Computed values

- orthorhombic Cs3Mn2CrF12 (space group Amm2): r2SCAN net spin moment 0.61 μB/atom